DFT results

DFT-r2SCAN run on amorphous InGaZnO_x (In/Ga/Zn molar ratio 2/2/1), O atom (bonded to 1 In and 2 Ga; 3.94 Å from the defect) at interstitial H (charge -1; as H on metal; nearest metals Ga at 1.5 Å, Ga at 2.5 Å, In at 2.6 Å, In at 3.0 Å and In at 3.1 Å) (remark: such values missed their lab check; a learned potential made the glass; usually not the lowest form at this charge; includes a lasting rearrangement of the glass) finished: ¹⁷O quadrupolar coupling constant C_Q = 3.15 MHz, ηQ = 0.69
LAK on r2SCAN geometries run on a-InGaZnO₄ obtained at a quenching rate of 270 K ps⁻¹, O atom (bonded to 1 In, 1 Ga and 1 Zn; 3.74 Å from the defect) at interstitial H (charge -1; as a hydroxyl; nearest metals Zn at 2.3 Å, In at 2.5 Å, In at 2.6 Å, In at 2.7 Å and In at 2.9 Å) (remark: such values missed their lab check; a learned potential made the glass; metals trap two of the electrons, and in HSE06 such forms are almost never as stable as charge +1) finished: ¹⁷O quadrupolar coupling constant C_Q = 4.67 MHz
DFT-r2SCAN run on amorphous InGaZnO_x (In/Ga/Zn molar ratio 2/1/2), O atom (bonded to 1 In, 1 Ga and 1 Zn at 1.82 to 2.12 Å), melt-quench model no. 1, without defects (remark: such values missed their lab check; a learned potential made the glass) finished: ¹⁷O quadrupolar coupling constant C_Q = 4.61 MHz, ηQ = 0.86
LAK on r2SCAN geometries run on amorphous InGaZnO_x (In/Ga/Zn molar ratio 2/1/3), O atom (bonded to 1 In, 1 Ga and 2 Zn; 3.46 Å from the defect) at interstitial H (charge +1; as a hydroxyl; nearest metals Zn at 2.5 Å, Zn at 2.5 Å, In at 2.7 Å, Zn at 2.7 Å and In at 3.0 Å) (remark: such values missed their lab check; a learned potential made the glass) finished: ¹⁷O quadrupolar coupling constant C_Q = -2.52 MHz
DFT-r2SCAN run on amorphous InGaZnO_x (In/Ga/Zn molar ratio 2/1/1), O atom (of a hydroxyl; neighbours In at 2.20 Å (which has 5 O), In at 2.27 Å (6 O), In at 2.42 Å (6 O); H at 0.970 Å; 0.97 Å from the defect) at interstitial H (charge +1; as a hydroxyl; nearest metals In at 2.6 Å, In at 2.7 Å, In at 2.7 Å, Zn at 2.8 Å and Ga at 3.2 Å) (remark: such values missed their lab check; a learned potential made the glass) finished: ¹⁷O quadrupolar coupling constant C_Q = -6.21 MHz, ηQ = 0.84
HSE06 on r2SCAN geometries run on amorphous InGaZnO_x (In/Ga/Zn molar ratio 5/1/6), O atom (bonded to 2 In and 1 Zn; 1.93 Å from the defect) at interstitial H (charge -1; as a hydroxyl; nearest metals In at 2.6 Å, In at 2.7 Å, In at 2.7 Å, Zn at 2.8 Å and Ga at 2.9 Å) (remark: such values missed their lab check; a learned potential made the glass; metals trap two of the electrons, and in HSE06 such forms are almost never as stable as charge +1; includes a lasting rearrangement of the glass) finished: ¹⁷O quadrupolar coupling constant C_Q = 3.88 MHz
LAK on r2SCAN geometries run on amorphous InGaZnO_x (In/Ga/Zn molar ratio 1/1/2), O atom (bonded to 2 In and 2 Zn at 1.97 to 2.18 Å), melt-quench model no. 1, without defects (remark: such values missed their lab check; a learned potential made the glass) finished: ¹⁷O quadrupolar coupling constant C_Q = -1.13 MHz
HSE06 on r2SCAN geometries run on amorphous ternary oxide containing gallium and zinc in a mole ratio of 1 to 5, O atom (bonded to 1 Ga and 2 Zn; 3.99 Å from the defect) at an O vacancy holding one H (charge -1; as H on metal; the missing O was bonded to 1 Ga and 2 Zn; nearest metals Zn at 1.8 Å, Zn at 2.1 Å, Zn at 2.7 Å, Zn at 2.7 Å and Ga at 2.9 Å) (remark: such values missed their lab check; a learned potential made the glass; metals trap two of the electrons, and in HSE06 such forms are almost never as stable as charge +1) finished: ¹⁷O quadrupolar coupling constant C_Q = 4.77 MHz
HSE06 on r2SCAN geometries run on amorphous ternary oxide containing gallium and zinc in a mole ratio of 1 to 2, O atom (bonded to 1 Ga and 2 Zn; 3.70 Å from the defect) at an O vacancy holding one H (charge -1; as H on metal; the missing O was bonded to 2 Ga and 1 Zn; nearest metals Zn at 1.6 Å, Ga at 1.8 Å, Zn at 3.0 Å, Ga at 3.2 Å and Zn at 3.3 Å) (remark: such values missed their lab check; a learned potential made the glass; metals trap two of the electrons, and in HSE06 such forms are almost never as stable as charge +1) finished: ¹⁷O quadrupolar coupling constant C_Q = 5.24 MHz
DFT-r2SCAN run on amorphous ternary oxide containing indium and zinc in a mole ratio of 1 to 1, O atom (of a hydroxyl; neighbours Zn at 2.06 Å (which has 4 O), In at 2.30 Å (6 O), In at 2.37 Å (6 O); H at 0.970 Å; 0.97 Å from the defect) at interstitial H (charge -1; as a hydroxyl; nearest metals Zn at 2.7 Å, In at 2.7 Å, In at 2.8 Å, Zn at 2.8 Å and In at 3.0 Å) (remark: such values missed their lab check; a learned potential made the glass; it may ionize in a larger cell; metals trap two of the electrons, and in HSE06 such forms are almost never as stable as charge +1; includes a lasting rearrangement of the glass) finished: ¹⁷O quadrupolar coupling constant C_Q = -6.55 MHz, ηQ = 0.17
HSE06 on r2SCAN geometries run on amorphous InGaZnO_x (In/Ga/Zn molar ratio 10/1/1), O atom (neighbours In at 2.17 Å (which has 5 O), In at 2.18 Å (7 O), In at 2.23 Å (5 O), In at 2.32 Å (6 O); 2.79 Å from the defect) at an O vacancy holding one H (charge +1; as H on metal; the missing O was bonded to 3 In; nearest metals In at 2.1 Å, In at 2.2 Å, In at 2.3 Å, In at 3.5 Å and In at 3.8 Å) (remark: such values missed their lab check; a learned potential made the glass) finished: ¹⁷O quadrupolar coupling constant C_Q = -2.15 MHz, ηQ = 0.64
LAK on r2SCAN geometries run on amorphous InGaZnO_x (In/Ga/Zn molar ratio 2/3/1), O atom (bonded to 1 In and 2 Ga at 1.84 to 2.16 Å), melt-quench model no. 2, without defects (remark: such values missed their lab check; a learned potential made the glass) finished: ¹⁷O quadrupolar coupling constant C_Q = 5.95 MHz
HSE06 on r2SCAN geometries run on amorphous InGaZnO_x (In/Ga/Zn molar ratio 1/2/1), O atom (bonded to 1 In and 2 Ga; 3.94 Å from the defect) at an O vacancy (charge +2; the missing O was bonded to 1 Ga and 3 Zn; nearest metals Zn at 2.2 Å, Zn at 2.4 Å, Ga at 2.7 Å, Zn at 2.9 Å and In at 3.5 Å) (remark: such values missed their lab check; a learned potential made the glass) finished: ¹⁷O quadrupolar coupling constant C_Q = 4.50 MHz
HSE06 on r2SCAN geometries run on amorphous In2O3, O atom (neighbours In at 2.12 Å (which has 6 O), In at 2.19 Å (6 O), In at 2.22 Å (6 O), In at 2.30 Å (6 O); 2.67 Å from the defect) at interstitial H (charge -1; as H on metal; nearest metals In at 1.8 Å, In at 2.0 Å, In at 2.2 Å, In at 3.0 Å and In at 3.4 Å) (remark: such values missed their lab check; a learned potential made the glass; usually not the lowest form at this charge; includes a lasting rearrangement of the glass) finished: ¹⁷O quadrupolar coupling constant C_Q = 2.76 MHz, ηQ = 0.59
HSE06 on r2SCAN geometries run on amorphous InGaZnO_x (In/Ga/Zn molar ratio 5/1/3), O atom (bonded to 2 In, 1 Ga and 1 Zn; 3.98 Å from the defect) at interstitial H (charge -1; as a hydroxyl; nearest metals Zn at 2.3 Å, Zn at 2.6 Å, Zn at 2.6 Å, In at 2.7 Å and Ga at 3.0 Å) (remark: such values missed their lab check; a learned potential made the glass; it may ionize in a larger cell; metals trap two of the electrons, and in HSE06 such forms are almost never as stable as charge +1; the sign means little, as η is near 1) finished: ¹⁷O quadrupolar coupling constant C_Q = 2.36 MHz
DFT-r2SCAN run on amorphous In-Zn oxide (In:Zn = 2:1), O atom (bonded to 3 In at 2.03 to 2.13 Å), defect-free, quenched sample 1 (remark: such values missed their lab check; a learned potential made the glass) finished: ¹⁷O quadrupolar coupling constant C_Q = 3.75 MHz, ηQ = 0.35
DFT-r2SCAN run on amorphous ternary oxide containing indium and gallium in a mole ratio of 1 to 1, O atom (bonded to 3 In and 1 Ga at 1.91 to 2.44 Å), melt-quench model no. 1, without defects (remark: such values missed their lab check; a learned potential made the glass) finished: ¹⁷O quadrupolar coupling constant C_Q = -2.03 MHz, ηQ = 0.34
DFT-r2SCAN run on amorphous InGaZnO_x (In/Ga/Zn molar ratio 4/2/3), O atom (bonded to 4 In at 2.16 to 2.26 Å), melt-quench model no. 2, without defects (remark: such values missed their lab check; a learned potential made the glass) finished: ¹⁷O quadrupolar coupling constant C_Q = 2.44 MHz, ηQ = 0.58
DFT-r2SCAN run on amorphous ternary oxide containing indium and zinc in a mole ratio of 1 to 5, O atom (bonded to 4 Zn; 3.47 Å from the defect) at an O vacancy (charge +2; the missing O was bonded to 4 Zn; nearest metals Zn at 2.0 Å, Zn at 2.4 Å, Zn at 2.4 Å, Zn at 2.5 Å and Zn at 3.2 Å) (remark: such values missed their lab check; a learned potential made the glass; includes a lasting rearrangement of the glass) finished: ¹⁷O quadrupolar coupling constant C_Q = 1.83 MHz, ηQ = 0.88
LAK on r2SCAN geometries run on amorphous InGaZnO_x (In/Ga/Zn molar ratio 1/4/1), O atom (bonded to 1 In and 2 Ga; 2.58 Å from the defect) at an O vacancy (charge 0; the missing O was bonded to 1 In and 2 Ga; nearest metals In at 1.1 Å, Ga at 1.5 Å, Ga at 3.2 Å, Ga at 3.3 Å and Ga at 3.4 Å) (remark: such values missed their lab check; a learned potential made the glass; includes a lasting rearrangement of the glass) finished: ¹⁷O quadrupolar coupling constant C_Q = 3.21 MHz
HSE06 on r2SCAN geometries run on amorphous ternary oxide containing gallium and zinc in a mole ratio of 2 to 1, O atom (bonded to 2 Ga and 1 Zn; 3.49 Å from the defect) at an O vacancy holding one H (charge -1; as H on metal; the missing O was bonded to 2 Ga and 1 Zn; nearest metals Ga at 1.4 Å, Zn at 1.5 Å, Ga at 2.1 Å, Zn at 3.1 Å and Ga at 3.3 Å) (remark: such values missed their lab check; a learned potential made the glass; metals trap two of the electrons, and in HSE06 such forms are almost never as stable as charge +1) finished: ¹⁷O quadrupolar coupling constant C_Q = 5.78 MHz